At the transition-state theory on HSE06-D3(BJ)//r²SCAN+rVV10 level, the reaction O-H* + HfCl4 → O-HfCl3* + HCl at a full inhibitor layer of acetic acid (bound by AcOH + OH* → C2H3O2* + H2O; 3.4 per nm²) on amorphous SiO₂ with 4.1 OH per 100 Å² of surface (surface cell area 1.45 nm², p = 10 Pa) (remark: not checked against measurements; one patch of a glass that a learned potential made; the slab has a lower form; with estimated vibrations) shows a log10 of the net rate per site in s⁻¹ at 150 °C, ignoring competing reactions of -2.1, a log10 of the net rate per site in s⁻¹ at 250 °C, ignoring competing reactions of 0.1 and a log10 of the net rate per site in s⁻¹ at 350 °C, ignoring competing reactions of 0.1.